DFT results

Task: estimate the transition-state theory on r²SCAN+rVV10 (no better than guessing on published processes) result for the initial uptake of tetrakis(dimethylamido)hafnium after the inhibitor (dimethylamino)trimethylsilane (100 Pa; a layer with a one-molecule gap in each cell wherever it stays) on bare W(110) versus 4H-SiC(0001), with one H on each top Si atom (precursor pressure of 10 Pa) (remark: this method missed its lab check on sticking probabilities; first steps on ideal surfaces, not a film's selectivity; this approach missed its lab check on selectivity; uptake on H-terminated SiC is rough; uptake on W(110) may be too high).
Answer: log10 of the uptake rate on W(110) over that on H-terminated SiC (150 °C) 14.5, log10 of the uptake rate on W(110) over that on H-terminated SiC (250 °C) 13.6 and log10 of the uptake rate on W(110) over that on H-terminated SiC (350 °C) 12.8